We ran ωB97X-D3(BJ) on the transition state of the gas-phase protolysis MoO2Cl2 + N2H4 → MoO2(NH2NH)Cl + HCl (singlet path) and found that its incipient H–Cl bond distance is 1.87 Å and its Mayer bond order between the bond-forming H and Cl atoms is 0.32.

We ran r2SCAN ΔSCF on HSE06 geometries on a Si atom (bonded to 3 O at 1.62 to 1.67 Å and 1 Si at 2.51 Å; 1.4 Å from the defect's centre; 2.4 Å into the amorphous SiO2 from the Si/SiO2 interface at the channel's upper face) at an O vacancy (charge 0; 2.2 Å into the amorphous SiO2 from the Si/SiO2 interface at the channel's upper face) in a stack of film of Hf$_{0.5}$Zr$_{0.5}$O$_{2}$ on SiO$_{2}$-covered Si(001) (remark: atoms' shifts narrowly missed their lab check; one small model of the interface; the frozen core made Si's shifts 12% too large in test molecules; includes this model's interface dipole) and found that its Si 2p binding energy minus its mean over interior atoms of the silicon without the defect is 3.21 eV.

We ran HSE06 ΔSCF on r2SCAN+rVV10 geometries on a C atom (in C9H24HfN3O3; bonded to 2 H, N and C; one of 2 alike) of the adsorbed product of the step O-Hf(NEtMe)3* + O3 → O-Hf(NEtMe)2(NMeCHMe-OOOH)* (earlier: Hf(NEtMe)4 binds at O-H and loses NEtMe as HNEtMe) on (101)-oriented α-cristobalite SiO$_{2}$ with a single-silanol surface concentration of 4.9 × 10¹⁴ cm⁻² (adsorbed at an areal density of 0.61/nm²) (remark: not checked against measurements; the product may have lower forms) and found that its C 1s XPS peak shift in binding energy, referenced to C with bonds to 2 H, N and C in Hf(NEtMe)4 vapour is -0.09 eV.

We ran r2SCAN with spin–orbit coupling + Boltzmann transport with a constant mean free path on Ca2Zn3Sn6 in Cmcm (r2SCAN structure, axes c < a < b) (remark: the same calculation in r2SCAN missed its lab check; the mean Hall coefficient's sign depends on the scattering that is assumed) and found that its ordinary R$_{H}$ at 295 K (H ∥ a, low-field limit, negative if electron-like) is 1.71 ×10⁻¹⁰ m³/C, its low-field Hall coefficient R$_{0}$ for H ∥ b at T = 295 K is -12.4 ×10⁻¹⁰ m³/C, its weak-field ordinary Hall constant at 295 K for a c-axis field (positive if hole-like) is -11.2 ×10⁻¹⁰ m³/C and its direction-averaged ordinary low-field Hall coefficient R$_{H}$ at 295 K (negative for electrons) is -7.29 ×10⁻¹⁰ m³/C.

When an O atom (bonded to 4 In at 2.07 to 2.28 Å) in amorphous InGaZnO4 (cooled at 270 K/ps) (defect-free, quenched sample 7) is calculated with HSE06 on r2SCAN geometries (remark: such values missed their lab check; a learned potential made the glass), the C_Q(¹⁷O) is 2.84 MHz.

When an O atom occupying a C lattice site next to the H interstitial in 4H-silicon carbide (4H polytype, charge +1, C1 symmetry, local vibrational mode: the highest of 4, mainly a stretch of Si-H) is calculated with r2SCAN meta-GGA (remark: the structure may be metastable in r2SCAN), the fraction of the mode's kinetic energy localized on the defect's H atom is 0.97 and the polar angle θ of the displacement relative to c (defect H) is 80 degrees.

We ran r2SCAN+rVV10 on the ligand transfer F* + AlCl(CH3)2 → CH3* + AlFCl(CH3), which hands CH3 to a top Al atom (originally bonded to 4 F and 2 O) on amorphous form of AlOF (surface area of 1.39 nm² per cell) (remark: not checked against measurements; one site of one small amorphous model; other bonds change too; the starting site has a lower form) and found that its binding energy of the reactant on the surface before reaction (negative if bound) is -1.75 eV.

When the reaction BuSH → SBu* + H* (by S-H scission, opening one of the surface's Si-Si bonds; BuSH = butanethiol) on (110)-oriented silicon terminated with one hydrogen per topmost surface atom (A = 1.25 nm² per cell) is calculated with r2SCAN+rVV10 (remark: not checked against measurements), the final-state energy with products adsorbed, relative to reactants at infinite separation is -0.24 eV.

When an isolated pair of neutral K and Br atoms (lowest electronic state found, head-on collision, by centre-of-mass energy) is calculated with scalar-relativistic PBE0 (remark: not checked against measurements), the minimum internuclear distance at a collision energy of 1 eV is 1.971 Å, the minimum internuclear distance at a collision energy of 3 eV is 1.879 Å, the minimum internuclear distance at a collision energy of 10 eV is 1.675 Å, the minimum internuclear distance at a collision energy of 30 eV is 1.387 Å, the minimum internuclear distance at a collision energy of 100 eV is 1.061 Å and the minimum internuclear distance at a collision energy of 300 eV is 0.788 Å.

When a Mg-vacancy complex in tungsten (W) (at the global minimum of its migration energy profile) is calculated with RPBE (remark: the same calculation in PBEsol missed its lab check), the lowest eigenvalue of the elastic dipole tensor (positive for lattice expansion) is -11.7 eV, the median of the three elastic dipole tensor eigenvalues (positive when the crystal tends to expand) is -5.7 eV and the largest principal value of the elastic dipole tensor (positive for lattice expansion) is -5.7 eV.

When O vacancy in amorphous In–Ga–Zn–O with a cation ratio In:Ga:Zn of 5:1:6 (N = 162 atoms, sample 5) is calculated with r2SCAN meta-GGA (remark: a learned potential made the glass; not checked against measurements), the ⟨E⟩ over all locally relaxed O sites minus E of the most stable configuration found, charge state +2 is 1.18 eV and the energy standard deviation over every O site, q = +2, local relaxation only is 0.62 eV.

We ran r2SCAN meta-GGA on a Cu atom occupying an Al lattice site in α-aluminum oxide (charge state -2, Cu relaxed off-center) and found that its Cu off-centering distance d$_{off}$ is 0.54 Å.

We ran rev-vdW-DF2 on the reaction Ti(CH3CH(CH3)O)2* + H* → Ti(CH3CH(CH3)O)* + CH3CH(CH3)OH* on N/Ti-terminated TiN(100) (remark: this method missed its lab check) and found that its activation barrier from reactants adsorbed at infinite separation is 2.34 eV.

We ran PBEsol ΔSCF on r2SCAN geometries on an Au atom occupying an In lattice site in c-indium(III) oxide (charge +2, on the In site with 6 O at 2.18 Å, atom: Au with 6 O at 2.03 Å, part of the defect) (remark: such values missed their lab check, which had only other elements; the frozen core may make Au's shifts too large; less sure, as charge may have moved towards the hole) and found that its Au 4f XPS chemical shift vs. Au on the In site (q = 0) is 2.70 eV.

When an In atom (bonded to 5 O; 2.72 Å from the defect) at interstitial H (charge +1; as a hydroxyl; nearest metals In at 2.5 Å, In at 2.6 Å, In at 2.7 Å, In at 2.9 Å and In at 3.0 Å) in amorphous In-Zn oxide (In:Zn = 5:1) is calculated with HSE06 on r2SCAN geometries (remark: such values missed their lab check, which had only other elements; a learned potential made the glass), the ¹¹⁵In NMR quadrupolar coupling parameter C_Q is 252 MHz.

When an ordered monolayer of the thiol C4H10S (R-SH → RS* + ½ H2, R = butyl) on bare Cu(111) surface (surface density 3.64 molecules per nm², 1 in each cell) is calculated with BEEF-vdW on rev-vdW-DF2 geometries (remark: this kind of calculation missed its lab check; without the metal adatoms that real thiolates bind; such changes were mostly too negative), the WF shift vs. uncoated substrate is -0.87 eV.

When missing O atom near the interface of amorphous HfO$_{2}$ with amorphous In$_{3}$GaZn$_{2}$O$_{8}$ (1.4 Å into the amorphous HfO2 from interface 2, total charge 0, reaction: the O vacancy + H2 → 2 H on its cations) is calculated with HISS (remark: one path at one site in one model; not checked against measurements), the relative energy of the initial state (zero: separated neutral site and H$_{2}$ gas molecule) is 0.95 eV, the energy of the transition state with respect to the neutral site plus free H$_{2}$ is 1.18 eV and the ΔE$_{FS}$ vs. neutral site + H$_{2}$(g) is -0.28 eV.

We ran LAK + defect scattering theory on Sn on Mo's site in Mo in Im-3m and found that its dρ_0/dc (c → 0) is 7.63 μΩ cm per at.%.

We ran r2SCAN+rVV10 on a single adatom of W on the Ru(0001) substrate capped with one pseudomorphic Mo layer (remark: the added element's arrangement is assumed) and found that its shortest distance to an Mo atom at the most stable adsorption site is 2.44 Å, its height above the topmost atom of the clean surface at the most stable adsorption site is 1.82 Å, its atoms-in-molecules (AIM) charge at the lowest-energy site is -0.10 e and its adatom local spin magnetic moment, magnitude, by Hirshfeld analysis at the energetically most favourable site is 0.00 Bohr magnetons.

We ran HSE06 hybrid DFT on the peroxide state of self-trapped holes (charge +2) in amorphous In-Ga oxide with cation ratio In:Ga = 1:2 (within a few Å of an O site at E$_{V}$, initial d(O–Ga) = 1.84, 1.87, 1.89 Å) (remark: a learned potential made the glass; not checked against measurements, and a related check on crystals missed; one site in one model) and found that its E$_{CBM}$ - E(+2/0) is 1.99 eV and its E(+2/0) - E$_{VBM}$ is 1.05 eV.

We ran r2SCAN on r2SCAN+rVV10 geometries on a surface Ti atom (bonded to 8 Si, and to S of the adsorbate; level with the adsorbate-free surface's top heavy atom) beside intact adsorbed BuSH on bare C54-phase TiSi$_{2}$(001) (adsorbed at an areal density of 0.64/nm²) (remark: the thin slab distorts; the surface is metastable, as it has a lower form) and found that its ground-state q$_{Bader}$(Ti) is 1.27 e and its net Bader charge of the core-ionized titanium atom, core-hole charge included is 0.87 e.

We ran HSE06-D3(BJ)//r2SCAN+rVV10 on the reaction HfH3* + F* + H2(g) → HfH4* + HF(g) at a top Hf atom (originally bonded to 5 F and 1 O) on non-crystalline HfO$_{2}$ with 6.7 F atoms per square nanometre (surface area of 1.19 nm² per cell) (remark: not checked against measurements; one patch of a glass that a learned potential made; the surface is metastable, as it has a lower form) and found that its reaction energy of the ligand's uptake is 1.90 eV.

When SnO$_{2}$ in its rutile form (P42/mnm phase, no external stress) is calculated with r2SCAN+rVV10 (remark: not checked against measurements), the shortest lattice parameter is 3.201 Å, the median cell edge length is 4.747 Å, the length of the longest unit-cell vector is 4.747 Å, the V$_{cell}$/Z is 36.07 Å^3 and the Δr$_{max}$ from ideal atomic positions is 0.01 Å.

We ran RPBE on Zn_Ni at the Σ3 (112)[1$\bar{1}$0] STGB in CsCl-type NiAl (area per solute atom of 0.80 nm²) (remark: not checked against measurements) and found that its change in Griffith work of interfacial separation per solute atom (Rice-Wang, negative if embrittling), solute at the energetically preferred site on either fracture surface is -0.86 eV.

We ran HSE06+rVV10 on r2SCAN+rVV10 geometries on one Ni atom on free-standing 1H-MoS$_{2}$ single layer with one column of S (upper and lower) substituted by O (remark: not checked against measurements; assumes that the spin changes freely) and found that its through-plane migration barrier across the sheet from the landing site is 3.00 eV.

We ran ωB97M-V/SMD//B3LYP-D4 on the fifth transition state in the aqueous cleavage of the Si-N bond of Si(NH2)2F-NHSiH3 (a cluster model of silicon nitride) by water (helped by H2PO4⁻) (3 further explicit waters, etchant at 1 mol/L, associative path; at this point: Si-O forms) and found that its Wiberg index of the scissile Si–N bond to the leaving group is 0.72, its partial charge on the central Si from IAO population analysis is 1.83 e, its leaving-nitrogen IAO charge is -1.21 e and its Wiberg index for the partially formed Si-O bond is 0.12.

We ran rev-vdW-DF2 on r2SCAN+rVV10 geometries on single aluminum adatom on suspended monolayer PtSe$_{2}$ (1T polytype) without defects (remark: the same calculation in r2SCAN+rVV10 missed its lab check; may not be converged) and found that its depth of the deepest binding site below the free-atom energy (positive if bound) is 3.81 eV and its saddle-point energy for permeation relative to the free atom is -1.67 eV.

When the band of the O-H stretch of OH bonded to Ge (the higher in wavenumber of 2 such; one mode per cell) at the reacting site after the step O-H* + HfCl4 → O-HfCl3* + HCl on (OH + H)/Ge(100)-(2×1) with one pair on every dimer and all pairs oriented alike along the row (in-plane cell area of 1.3 nm²) is calculated with r2SCAN+rVV10 (remark: the product may have lower forms), the d$_{avg}$ of the bonds involved in the stretching mode is 0.964 Å and the Cartesian harmonic force constant k coupling the two atoms along their bond is 49.1 eV/Å².

When As(OH)$_{2}$⁻ formation by electron attachment to gas-phase AsO(OH)$_{2}$ with loss of a neutral oxygen atom is calculated with r2SCAN-D4//ωB97X-D3(BJ) (remark: not checked against measurements), the 0 K thermochemical limit for the reaction is 3.13 eV.

When the reaction AlH2I* → AlH2* + I* on Al-terminated Al3Ta(110) is calculated with r2SCAN+rVV10//rev-vdW-DF2 (remark: the same calculation in rev-vdW-DF2 missed its lab check), the activation energy (E$_{a}$) relative to the adsorbed reactant state is 0.59 eV and the saddle-point energy with respect to the gaseous reactant is -1.95 eV.

When the vanadium-on-hafnium defect in a suspended monolayer of 1T-HfS$_{2}$ is calculated with HSE06 hybrid DFT (remark: such sites, shapes and spins missed their lab check), the minimum V–S distance for defect charge 0 is 2.38 Å, the Bader charge of the V atom in charge state 0 is 1.74 e, the net spin magnetic moment (q = -1) is 2 Bohr magnetons, the minimum V–S distance for defect charge -1 is 2.49 Å, the Bader charge of the V atom in charge state -1 is 1.60 e and the net spin magnetic moment (q = -2) is 3 Bohr magnetons.

We ran ωB97M-V/C-PCM//B3LYP-D4 on the conversion of Br$_{2}$ and Si(OH)$_{3}$(SiH$_{3}$) to SiBr(OH)$_{3}$ and SiH$_{3}$Br in an aqueous medium (in pure water, 1 M undissociated molecules, continuum solvation only) (remark: checked against only a few measurements) and found that its reaction free energy at 25 °C is -300.3 kJ/mol.